First-principles data

1. ordered Mg0.5Hg0.25Zn0.25Te (space group No. 6): LDA (remark: doubtful: it includes the strain energy of another functional's geometry) formation energy -0.53 eV atom⁻¹
2. MgMnO3 (space group Cmcm): HSE06 (remark: not the ground state; doubtful: it includes the strain energy of another functional's geometry) formation energy -1.97 eV atom⁻¹
3. Ca4Sb2S (space group No. 139): LDA formation energy -1.36 eV atom⁻¹
4. PtZrGe2 (space group No. 129): SCAN formation energy -0.77 eV atom⁻¹
5. CrNb5C3N3 (space group No. 156): HSE06 (remark: doubtful: it includes the strain energy of another functional's geometry) formation energy -0.57 eV atom⁻¹
6. TiAg2Al (space group Fm-3m): RPA@PBEsol (remark: doubtful: it includes the strain energy of another functional's geometry) formation energy -0.10 eV atom⁻¹
7. Mn5PbS6 (space group No. 156): PET-OMat-S (machine-learned potential) formation energy -0.49 eV atom⁻¹
8. GaFe12Ge3 (space group No. 44), ferromagnetic: SOGGA (remark: doubtful: it includes the strain energy of another functional's geometry) formation energy -0.17 eV atom⁻¹
9. VFeIrNi (space group Pmmm): MACE-MPA-0 (machine-learned potential) formation energy -0.32 eV atom⁻¹
10. TiWCa2O6 (space group No. 12): LDA formation energy -3.19 eV atom⁻¹
11. ZnNi4Pt (space group No. 65), ferromagnetic: r2SCAN-L (remark: doubtful: it includes the strain energy of another functional's geometry) formation energy -0.13 eV atom⁻¹
12. PbCd2Se3 (space group P21/m): LDA (remark: doubtful: it includes the strain energy of another functional's geometry) formation energy -0.41 eV atom⁻¹
13. SnPbTe2 (space group No. 2), P-1 ordering: N12 (remark: doubtful: it includes the strain energy of another functional's geometry) formation energy -0.26 eV atom⁻¹
14. SnZn3Au12 (space group No. 123): PET-OMAD-S (machine-learned potential) formation energy -0.11 eV atom⁻¹
15. Sn4PtNiFe2Ta4 (space group No. 82): r2SCAN formation energy -0.23 eV atom⁻¹
16. ScPt5Sb (space group P4/mmm): LAK (remark: doubtful: it includes the strain energy of another functional's geometry) formation energy -0.80 eV atom⁻¹
17. InK2AsI6 (space group No. 146): r2SCAN formation energy -0.99 eV atom⁻¹
18. Al2Mn (space group No. 123): RPA@PBEsol (remark: doubtful: it includes the strain energy of another functional's geometry) formation energy -0.21 eV atom⁻¹
19. Cu8SF6 (space group R-3): r2SCAN formation energy -1.00 eV atom⁻¹
20. α-MoGe2: MACE-MPA-0 (machine-learned potential) formation energy -0.13 eV atom⁻¹
21. IrMo8 (space group No. 139): PBEsol formation energy 0.06 eV atom⁻¹
22. MoFePb2O6 (space group No. 225): r2SCAN formation energy -1.70 eV atom⁻¹
23. tetragonal U3Si: r2SCAN formation energy -0.24 eV atom⁻¹ [measured: formation enthalpy -22 kcal/mol, or -0.239 eV/atom (298 K)]
24. RhHfGe (space group No. 62): PET-OMAD-S (machine-learned potential) formation energy -0.94 eV atom⁻¹
25. MAX-phase InZr2N: TM (remark: doubtful: it includes the strain energy of another functional's geometry) formation energy -1.20 eV atom⁻¹
26. FeMo3 (space group No. 223): PET-OMat-S (machine-learned potential) formation energy 0.08 eV atom⁻¹
27. ordered Ta0.4Nb0.6 (space group No. 139): r2SCAN formation energy 0.00 eV atom⁻¹
28. HfCu2Sr2Se5 (space group No. 12): BEEF-vdW (remark: doubtful: it includes the strain energy of another functional's geometry) formation energy -1.25 eV atom⁻¹
29. SnGaLiSe4 (space group No. 82): MACE-MPA-0 (machine-learned potential) formation energy -0.67 eV atom⁻¹
30. Sn2ZrHf2Te10 (space group No. 164): PET-OMAD-S (machine-learned potential) (remark: doubtful: it includes the strain energy of another functional's geometry) formation energy -0.53 eV atom⁻¹
31. WHfS2Te2 (space group No. 156): HSE06 (remark: doubtful: it includes the strain energy of another functional's geometry) formation energy -0.68 eV atom⁻¹
32. Ta2Co2GeSi (space group Pmc21): r2SCAN formation energy -0.53 eV atom⁻¹